Calculated properties

V_N–F complex near the Si(001)/Si3N4 interface, in the amorphous Si3N4, 3.7 Å away from interface 1 / HSE06 (remark: one site in one model; this method missed its lab check) / a_iso (29Si, atom with the most spin, q = +1) -341.5 MHz